DFT results

PET-OMAD-S (machine-learned potential) run on HfW5CN5 in P3m1 finished: atomic volume = 10.5 A^3/atom
LDA (VWN) run on Ti4CN3 in Cmmm, +2% biaxial strain in the (001) plane finished: electronic density of states near the Fermi level (within about 0.2 eV) = 0.373 states/eV per atom
DFT-PBE run on TiZrBa2O6 in Amm2, +1.5% biaxial strain in the (001) plane finished: effective mass of electrons = 0.76 m_0
DFT-PBE run on Ti3NbO8 in Cm (remark: doubtful: it includes the strain energy of another functional's geometry) finished: formation energy = -2.89 eV atom⁻¹